DFT results

Formula  Symmetry  Theory  Formation energy from the elements [eV/atom]
SmMg3CuCd  Cmmm  r2SCAN meta-GGA  -0.17